According to r2SCAN+rVV10, K3PaV2Se6 in C2/m has an unsigned on-site spin magnetic moment (V, w/ SOC) of 2.41 Bohr magnetons.
At the r2SCAN+rVV10 level, PdAu2Bi4 in R-3m shows an unscreened Drude plasma frequency ħω_p of 6.17 eV, a lowest of the three principal unscreened plasma energies of 5.92 eV, a lowest-energy plasmon of 11.00 eV, a plasmonic figure of merit −ε′/ε″ at 633 nm of 0.69, a solar absorptance at zero transmittance of 28 % and a fraction of daylight transmitted by a 10-nm-thick film of 22 %.
According to r²SCAN, SrZnBiF in P4/nmm has an average volume per atom of 22.8 Å3/atom.
At the r2SCAN+U level, AlCrO4 in Cmmm shows a total magnetic moment per atom of 0.17 μB per atom.
According to r2SCAN shifted to the HSE06 gap, Tl2Ni(CN)4 in P2_1/c has a refractive index at 589 nm normal to the bc plane of 2.02, a refractive index for 589 nm light polarised parallel to the c-axis of 2.09 and a b-axis refractive index at 589 nm of 2.12.
At the r²SCAN level, Mg3Au5 in P4/mmm shows a product of resistivity and electron mean free path along the least favourable axis of 11.3 ×10⁻¹⁶ Ω m².
According to r2SCAN+rVV10, BaB2Te2S6 in P-1 has an average volume per atom of 26.7 Å3/atom.
According to r2SCAN+U shifted to the HSE06 gap, Ca2Mn(AsO4)2·2H2O in P2_1/c has a refractive index in the long-wavelength limit of 1.72, a high-frequency dielectric constant ε∞ of 2.95, a refractive index at 589 nm of 1.74, a long-wavelength birefringence of 0.025, a birefringence at 589 nm of 0.025 and a reciprocal dispersive power of 53. Experimentally, it has a refractive index of 1.711 (brandtite, at 589 nm).
At the r2SCAN+rVV10 level, Na3NpGe2Te6 in C2/m shows an average volume per atom of 29.6 Å3/atom.
At the r2SCAN+rVV10 level, lead(II) oxide (PbO) in I4/m shows a 6s orbital population per Pb atom (occupied states) of 1.7, an occupied Pb 6s band centre relative to the VBM of -6.25 eV, a 6p orbital population per Pb atom (occupied states) of 1.2, an occupied Pb 6p band centre relative to the VBM of -2.76 eV, a 2p orbital population per O atom (occupied states) of 4.9 and an occupied O 2p band centre relative to the VBM of -2.60 eV.
At the r²SCAN level, IrPtGa2 in P4/mmm shows a PDOS(EF) of iridium 5d orbitals per eV per atom of Ir of 0.21, a PDOS(EF) of platinum 5d orbitals per eV per atom of Pt of 0.23, a PDOS(EF) of gallium 4s orbitals per eV per atom of Ga of 0.095 and a PDOS(EF) of gallium 4p orbitals per eV per atom of Ga of 0.14.
According to r2SCAN+rVV10, RbNaY2Cl8 in P2/m has an electron effective mass along b of 0.67 m0 and an electron effective mass me* at 9° from a of 12 m0.
According to r²SCAN, ordered W0.5Mo0.5Pt in Pmm2 has a DOS at the Fermi level (SOC included) of 0.66 per eV per atom.
At the r²SCAN level, Sc3Ir4Ga in R-3m shows an average Bader volume of Sc of 9.1 Å^3, an average Bader volume of Ir of 21.8 Å^3 and an average Bader volume of Ga of 11.8 Å^3.
At the GW (G0W0 from r2SCAN) level, AgInSeS in I2_12_12_1 shows a QP weight at the VBM of 0.75 and a quasiparticle renormalization factor Z at the CBM of 0.79.
At the r²SCAN level, Co5Sn7 in I4mm shows an elastic stiffness C11 of 200 GPa, an elastic stiffness C12 of 74.1 GPa, an elastic stiffness C13 of 41.2 GPa, an elastic stiffness C33 of 178 GPa, an elastic stiffness C44 of 53.8 GPa and an elastic stiffness C66 of 86.3 GPa.